Simulation summary

Compound & System & Functional & Remark & Result \\
\hline
aqueous [Ce(C2H4NO2)(H2O)6]²⁺ & dodecahedral, doublet, ligand bound by 1 O on N and 1 carbonyl O, protonated at amide N; ligand, in any protonation state: acetohydroxamate & ωB97M-V/SMD//B3LYP-D4 with no outer waters & - & E$_{HOMO}$ -8.628 eV; LUMO eigenvalue (state may have diffuse character) 0.242 eV; continuum solvation energy -899.5 kJ/mol; electric dipole moment μ (centre-of-mass origin) 12.74 D \\
(101) surface of α-cristobalite SiO$_{2}$ with 4.9 Q³ silanols per nm² & reaction O-SnI3* + H2O → O-SnI2(OH)* + HI (co-reactant's ligand exchange; following O-H* + SnI4 → O-SnI3* + HI; the grafted Sn is bonded to one O of the surface), 1.63 nm² supercell & r2SCAN+rVV10 & - & d_Sn–O (newly formed bond, final state) 1.96 Å; d_H–O (newly formed bond, final state) 0.98 Å \\
Ge dangling bond (backed by three O) with B in place of the Ge near the interface of GeO2 on Ge(001) & a-GeO$_{2}$ side of interface 2, d = 3.6 Å & hybrid DFT (HSE06) & one site in one model & integrated spin density in charge state 0 0.00 μ_B; nearest-neighbour distance of the B atom (B–O), q = 0 1.353 Å; partial charge of the boron atom from intrinsic atomic orbitals, charge state 0 0.70 e \\
Ta on W's site in free-standing monolayer WSe2 (2H) under 4% biaxial tension & - & hybrid DFT (HSE06) & such sites, shapes and spins missed their lab check & d(Ta–Se) to the nearest neighbour at q = +1 2.59 Å; atomic charge of Ta by Bader partitioning, total charge +1 1.72 e; M$_{tot}$ (spin only, q = 0) 1 μ_B; d(Ta–Se) to the nearest neighbour at q = 0 2.60 Å; atomic charge of Ta by Bader partitioning, total charge 0 1.70 e; M$_{tot}$ (spin only, q = -1) 0.0 μ_B \\
added oxygen atom in amorphous Ni$_{50}$Zr$_{50}$ & averaged over cells, excluding ZPE & RPBE on rescaled r2SCAN geometries & not checked against measurements; a site's energy may be too low, if the glass itself settled; a most stable site has a host atom moved to another place, and a lower one may have been missed; a learned potential made the glass & solution energy per atom at the energetically most favourable site, relative to spin-triplet O$_{2}$(g) -4.49 eV \\
the reaction Hf(NH)F4* → Hf(HF)NF3* on Hf/N-terminated HfN(100) & - & rev-vdW-DF2 & this method puts whole depositions too far uphill & surface reaction energy ΔE, each adsorbate in its own cell 2.67 eV \\
initially bare Cu(100), after adsorbing 1.0 S per nm² & reaction 1/2 S2(g) → S(surface), 1.01 nm² cell & r2SCAN+rVV10 & this method missed its lab check & mean differential reaction energy over the range from zero to this coverage -2.86 eV \\
F at a subsurface interstitial site of the Al/Ru-terminated RuAl(110) surface & weakest-bound of 4 F_ads per cell (5.3 nm⁻²) taken to its lowest-energy site with depth between 2.15 and 4.3 Å, the rest remaining F_ads & rev-vdW-DF2 & metastable, as a structure with a displaced host atom lies over 1 eV lower & vibrational wavenumber of F in the frozen host (lowest of its three modes) 194 cm^-1; F vibrational frequency (second highest of three modes, frozen lattice) 311 cm^-1; ν$_{max}$(F) (highest of 3 modes, fixed host) 429 cm^-1 \\